Crystal  Symmetry  Case  Method  Remark  Result
aqueous-phase HF attack on a GeH(GeH3)2–H cluster representing germanium with cleavage of the Ge–H bond  -  no further explicit waters, etchant at 1 mol/L, direct path with no adduct  DLPNO-CCSD(T)/CBS//B3LYP-D4 plus ωB97M-V/SMD solvation  this method missed its lab check  complexation free energy at 25 °C (reactant complex minus separated reactants) 23.3 kJ mol⁻¹; activation free energy ΔG‡ for Ge–H scission with Ge–F bond formation and H transfer at 25 °C (referenced to infinitely separated reactants) 188.3 kJ mol⁻¹; relative free energy of the product complex (PC) at 25 °C, with the sum of the isolated reactants set to zero -6.1 kJ mol⁻¹
amorphous In-Ga-Zn oxide (In:Ga:Zn = 3:1:2)  -  Zn atom (neighbours O at 1.93, 1.99, 2.09 and 2.11 Å; nearest metal In at 3.00 Å), defect-free, quenched sample 7  DFT (r2SCAN)  not checked against measurements; a learned potential made the glass  Zn 1s binding energy shift in the initial-state approximation, relative to the Zn mean in the pristine film -0.13 eV
bare, unpassivated NiSi(010) (space group No. 62, Pnma setting, b shortest)  -  C atom (bonded to 3 H and O) of intact adsorbed MeOH, coverage 0.89 per nm²  PBEsol ΔSCF on r2SCAN+rVV10 geometries  its lab check passed, but had no case like this; the thin slab distorts; the surface is metastable, as it has a lower form  binding energy of the C 1s photoemission line (zero at the Fermi level, calibrated using one measured line) 286.87 eV
HfI4 adsorbed on W(110)-(2×1)-O with 0.5 ML O in threefold hollows  -  coverage 0.88 per nm², intact  vdW-DF2  not checked against measurements  adsorption energy, negative when adsorption is favourable -1.67 eV
otherwise H-covered Si(001)-2×1 with rebonded SB steps  -  reaction BH3(g) → BH2* + H* (dissociative adsorption) at two neighbouring rebonded atoms at a step's foot (bare Ge and bare Ge), 4.73 nm² cell  rev-vdW-DF2//r2SCAN+rVV10  not checked against measurements  overall reaction energy, from the separated reactants to the product -1.78 eV
Mo(110) at a terrace loading of 3.6 F/nm²  -  etch step *MoOF2 + *F → MoOF3(g) (the Mo is an adatom, and takes F from the terrace), 1.12 nm² cell  r2SCAN+rVV10  -  q_Bader(F, reacting atom) at the TS -0.73 e
a-Ga2O3  -  O atom (bonded to 3 Ga; 3.63 Å from the defect) at interstitial H (charge -1; as a hydroxyl; nearest metals Ga at 2.4 Å, Ga at 2.4 Å, Ga at 2.5 Å, Ga at 2.8 Å and Ga at 3.2 Å)  DFT (r2SCAN)  such values missed their lab check; a learned potential made the glass; metals trap two of the electrons, and in HSE06 such forms are almost never as stable as charge +1; includes a lasting rearrangement of the glass  ¹⁷O NMR quadrupolar coupling parameter C_Q 5.11 MHz; electric field gradient asymmetry parameter 0.14
gaseous Fe(CO)4(CNMe)  -  CNMe: methyl isocyanide  ωB97M-V//PBE0-D3(BJ)  -  spin multiplicity of the ground state 1
N on O's site in amorphous In-Zn oxide (In:Zn = 5:1)  -  Fermi level at the conduction band minimum, against ½N2 and ½O2  DFT (r2SCAN)  a learned potential made the glass; not checked against measurements, and a related check on crystals missed; a single hole may be bound too weakly  site-to-site standard deviation of the formation energy in charge state 0 0.22 eV
Ti3AlC2  P63/mmc  -  DFT (r2SCAN)  not checked against measurements  (ρ₀λ)_a, constant mean free path 14.9 ×10⁻¹⁶ Ω m²; ρλ along the c axis at constant λ 65.1 ×10⁻¹⁶ Ω m²; ρλ averaged over directions at constant λ 20.1 ×10⁻¹⁶ Ω m²
OH⁻-induced splitting of Ge(OH)3-OGeH3 (GeO2 model cluster) at its Ge–O bond under aqueous conditions  -  3 further explicit waters, etchant at 1 mol/L, associative path  ωB97M-V/C-PCM//B3LYP-D4  this method missed its lab check  Gibbs free energy of activation ΔG‡ at 25 °C for the greatest climb from the reactants or any previously reached minimum 36.0 kJ mol⁻¹; decadic logarithm of the Eyring–Polanyi rate per bond in s⁻¹ at 25 °C with etchant at 1 mol dm⁻³ 6.5
reaction Rh(cod)Cp(g) + 1/4 CH3OH(g) → Rh(s) + cod(g) + CpH(g) + 1/4 CO(g)  -  cod: 1,5-cyclooctadiene  ωB97M-V with measured sublimation enthalpies  this method missed its lab check  reaction enthalpy at 298 K 0.05 eV